Computed values

formula & space group & case & method & remark & result \\
\hline
Bi/Sc co-doped SrTiO$_{3}$ perovskite (2 Bi replacing Sr and 2 Sc replacing Ti per 8 f.u.) & - & one quasi-random cell, stress-free, space group Cc, pseudocubic axes a ≤ b ≤ c, single domain at 0 K and fixed strain & r²SCAN+rVV10 with PBEsol's Born charges and ε∞ & this method missed its lab check; the cell is polar, so this may be a frozen ferroelectric's response; omits the quantum motion that keeps real SrTiO3 non-polar & average static permittivity ⟨ε$_{s}$⟩ 61.6; static relative permittivity along the a axis 105; static dielectric tensor component ε$_{bb}$ 39.7; static permittivity ε$_{c}$ 39.7 \\
formation of solid tungsten from WBr5(g) and 5 SiH(CH3)3(g) with release of 5 SiBr(CH3)3(g) and 5/2 H2(g) & - & - & rev-vdW-DF2 & this method missed its lab check, putting depositions too far uphill & electronic reaction energy ΔE$_{r}$ -4.08 eV; free energy change of the reaction at 200 °C, 1 bar of each gas -4.76 eV; free energy change of the reaction at 300 °C, 1 bar of each gas -4.89 eV; free energy change of the reaction at 400 °C, 1 bar of each gas -5.02 eV \\
the reaction N2O* → N2* + O* on Mo(110) precovered with 2.7 CH2CHCH2 per nm² & - & 1.12 nm² cell & harmonic transition-state theory on optB88-vdW//rev-vdW-DF2 & the same calculation in rev-vdW-DF2 missed its lab check on clean surfaces' barriers; an adsorbed state may be short-lived; it may split as it lands & log10 of the rate constant of the forward reaction in s⁻¹ at 200 °C 12.8; log10 of the rate constant of the forward reaction in s⁻¹ at 300 °C 12.8; log10 of the rate constant of the forward reaction in s⁻¹ at 400 °C 12.8 \\
amorphous Ga-Zn oxide (Ga:Zn = 1:5) & - & O atom (neighbours Ga at 1.83 Å (which has 4 O), Zn at 1.92 Å (4 O), Zn at 2.03 Å (4 O), Zn at 2.14 Å (3 O); 2.46 Å from the defect) at an O vacancy (charge 0; the missing O was bonded to 1 Ga and 2 Zn; nearest metals Zn at 1.6 Å, Zn at 1.6 Å, Ga at 2.4 Å, Zn at 2.7 Å and Zn at 2.8 Å) & r²SCAN ΔSCF & not checked against measurements; a learned potential made the glass & E$_{B}$(O 1s) − ⟨E$_{B}$(O 1s, defect-free film)⟩ 0.60 eV \\
a free-standing (100) film of 6 cation layers cut from antipolar orthorhombic (Pbca) Hf0.5Zr0.5O2 & - & indexed on a 10.0 × 5.2 × 5.1 Å cell, Hf and Zr in alternate planes, with 1 HF taken up on each face per 27 Å² cell & r²SCAN+rVV10 & not checked against measurements & effective coordination number in cation layer 1 from the surface, averaged over both faces 5.9; effective coordination number in cation layer 2 from the surface, averaged over both faces 6.8; effective coordination number in cation layer 3 from the surface, averaged over both faces 6.9 \\
Ge-H bond breaking of Ge(GeH$_{3}$)$_{3}$-H, modeling germanium, by water with the help of NH$_{3}$ in aqueous medium & - & 3 further explicit waters, etchant at 1 mol/L, direct path with no adduct & B3LYP-D4/C-PCM & this method missed its lab check; ωB97M-V's barriers for Ge and SiGe are far above those from measured etch rates & Gibbs free energy rise ΔG (25 °C, between the two barrier-defining points of ωB97M-V) 144.3 kJ/mol \\
O vacancy with added N near the amorphous Al$_{2}$O$_{3}$/amorphous In$_{3}$GaZn$_{2}$O$_{8}$ interface & - & 6.7 Å into the amorphous In3GaZn2O8 from interface 2 & r²SCAN & one site in one model; one charge is only metastable; the glass itself may hold the carrier; includes a wider rearrangement of the stack; an unsure charge correction; its depth differs with its charge; the same calculation in HSE06 missed its lab check & +5/+4 trap level above the valence band edge of amorphous In$_{3}$GaZn$_{2}$O$_{8}$ -0.03 eV \\
amorphous InGaZnO4 with 6.9 OH per nm² & - & band of the rock of CH3 bonded to N (the 3rd highest in wavenumber of 4 such; one mode per cell) at the reacting site before the step O-H* + O-SiMe2(NMe2)* → (O)2SiMe2* + HNMe2 (earlier: SiMe2(NMe2)2 binds at O-H and loses NMe2 as HNMe2), 1.2 nm² cell & r²SCAN+rVV10 & not checked against measurements; one small patch, and a learned potential made the glass & IR intensity per cell from the dynamic dipole normal to the surface 0.5 km/mol \\
monoclinic ZrO$_{2}$ & #14 & complex formed by lanthanum at the zirconium position and yttrium at the zirconium position, charge -1, spin 1/2, about C1 symmetry, nucleus: Zr with 7 O at 2.04 to 2.34 Å, 4.02 Å from the atom with the most spin & DD-PBE0 on HSE06 geometries & this charge is never the stable one; the isotropic part is numerically unsure by about 3 MHz; the isotropic part lacks core polarization & isotropic ⁹¹Zr HFCC -8.12 MHz \\
amorphous indium gallium oxide with an atomic In:Ga ratio of 3:1 & - & O atom (bonded to 4 In; 3.66 Å from the defect) at interstitial H (charge -1; as a hydroxyl; nearest metals In at 2.5 Å, In at 2.6 Å, In at 2.8 Å, In at 3.0 Å and In at 3.3 Å) & HSE06 on r²SCAN geometries & such values missed their lab check; a learned potential made the glass; it may ionize in a larger cell; metals trap two of the electrons, and in HSE06 such forms are almost never as stable as charge +1 & electric quadrupole coupling constant C_Q of the O-17 nucleus 1.01 MHz \\
surface reaction O$_{2}$(ads) → 2 O(ads) on O-precovered tetragonal WSi$_{2}$(112) (Si termination, 12.9 O/nm²) & - & 1.24 nm² cell & RPBE//rev-vdW-DF2 & not checked against measurements; the surface itself rearranges; the layer rearranges into a higher form than its reference, and a lower one may exist; it may split as it lands; may include a further rebuilding of the surface & Δ$_{r}$E for separately adsorbed species -3.99 eV \\
Si/Ti-terminated Ti$_{5}$Si$_{3}$(0001) with adsorbed Ti(C$_{6}$H$_{6}$)$_{2}$ & - & - & detailed balance with unit sticking on optB88-vdW//rev-vdW-DF2 & the same calculation in rev-vdW-DF2 missed its lab check on binding energies & log10 of the rate constant for desorption in s⁻¹ at 200 °C -7.9; log10 of the rate constant for desorption in s⁻¹ at 300 °C -3.3; log10 of the rate constant for desorption in s⁻¹ at 400 °C 0.0 \\
Al4Sb3As & P-43m & interstitial Ta, an ordered alloy, with the pure elements as reservoirs & HSE06 & a lower state may be missing; a hybrid suits this metal reservoir poorly; not checked against measurements & defect formation enthalpy with the Fermi energy at midgap 2.77 eV; equilibrium charge state for a mid-gap Fermi level 2 e; formation energy at the VBM for charge state +2 1.35 eV; formation energy at the VBM for charge state +1 2.16 eV; formation energy at the VBM for charge state 0 3.36 eV \\
Pca2_1 Hf$_{0.5}$Zr$_{0.5}$O$_{2}$ (100) slab in vacuum (6 cation layers) & - & polar axis c, Hf and Zr in alternate planes, 1×2 cell, bare, doped with 2 Dy for Hf and 1 O vacancy per 51 Å² cell, dopants in the second cation layer at the face with the lower vacuum level before doping & LDA on r²SCAN+rVV10 geometries & the same calculation in r2SCAN+rVV10 missed its lab check; the doped film is only metastable; the doped film is only metastable with the dopants in the middle; includes a rearrangement of a face with the dopants in the middle & Dy segregation energy from the middle of the slab, negative values favourable -0.090 eV per Dy \\
amorphous In-Ga-Zn oxide (In:Ga:Zn = 3:1:1) & - & In atom (neighbours O at 2.10, 2.12, 2.16, 2.16, 2.18 and 2.59 Å; nearest metal Zn at 2.90 Å; 2.96 Å from the defect) at interstitial H (charge +1; as a hydroxyl; nearest metals Ga at 2.4 Å, Zn at 2.4 Å, Zn at 2.7 Å, In at 3.0 Å and In at 3.2 Å) & LAK on r²SCAN geometries & such values missed their lab check, which had only other elements; a learned potential made the glass & ¹¹⁵In C_Q 147 MHz; electric field gradient asymmetry parameter 0.43 \\
H$_{3}$O⁺-mediated Zn–S bond hydrolysis in Zn(OH)(H$_{2}$O)$_{2}$–SH (ZnS cluster model) in aqueous solution & - & 3 further explicit waters, etchant at 1 mol/L, hydrolysis & ωB97M-V/SMD//B3LYP-D4 & this method missed its lab check; includes the metal's uptake of water; the metal may hold too few waters & ΔE$_{el}$(separated reactants → reactant complex) -124.0 kJ/mol; electronic energy of the Zn–S bond-breaking TS with respect to the isolated reactants -69.0 kJ/mol; electronic energy change from the isolated reactants to the product complex -80.1 kJ/mol \\